Calculated properties

When Ir on Al's site in wurtzite AlN (space group P63mc) (charge +2) is calculated with r2SCAN (remark: such values missed their lab check), the initial-state contribution to the N 1s XPS binding-energy shift from the pristine crystal, averaged over 3 atoms 1.9 Å from the defect centre is 2.82 eV, the initial-state shift in N 1s core-electron binding energy (ΔCEBE) from its perfect-crystal value, for a single atom 2.0 Å from the defect center is 2.50 eV and the initial-state shift in N 1s core-electron binding energy (ΔCEBE) from its perfect-crystal value, for a single atom 2.8 Å from the defect center is 1.58 eV. When B on Si's site next to Si on N's site in beta-Si3N4 (space group P63/m) (charge +2, on the N site with 3 Si at 1.73 Å) is calculated with r2SCAN (remark: such values missed their lab check), the initial-state shift in N 1s core-electron binding energy (ΔCEBE) from its perfect-crystal value, for a single atom 1.4 Å from the defect center is 2.93 eV, the initial-state shift in N 1s core-electron binding energy (ΔCEBE) from its perfect-crystal value, for a single atom 1.9 Å from the defect center is 1.63 eV, the initial-state shift in N 1s core-electron binding energy (ΔCEBE) from its perfect-crystal value, for a single atom 2.0 Å from the defect center is 1.44 eV, the initial-state shift in N 1s core-electron binding energy (ΔCEBE) from its perfect-crystal value, for a single atom 2.7 Å from the defect center is 3.11 eV, the initial-state shift in N 1s core-electron binding energy (ΔCEBE) from its perfect-crystal value, for a single atom 3.6 Å from the defect center is 0.95 eV and the initial-state shift in N 1s core-electron binding energy (ΔCEBE) from its perfect-crystal value, for a single atom 3.9 Å from the defect center is 0.94 eV.